Crystal  Method  Mobility with 10¹⁹ holes per cm³ at 300 K by AMSET [cm²/(V s)]  Rate at which polar phonons scatter holes in the pure crystal at 300 K [per ps]  Share of polar phonons in the pure crystal's scattering of holes at 300 K [%]
stannite Cu2MgSnS4  AMSET (r²SCAN's bands fitted to HSE06's, with spin-orbit coupling)  32  35.5  86